Simulation summary

compound & case & functional & remark & bond length O-H [Å] & bond length O-Si [Å] & bond length O-B (to the adsorbate) [Å] \\
\hline
Si₀.₅Ge₀.₅(100) with Si–OH and Ge–H on every dimer, alternating sides along the dimer row & surface O atom (bonded to H and Si, and to B of the adsorbate; level with the adsorbate-free surface's top heavy atom) beside intact adsorbed BF3, coverage 0.82 per nm² & r2SCAN+rVV10 & one random arrangement of the alloy & 0.97 & 1.76 & 1.61 \\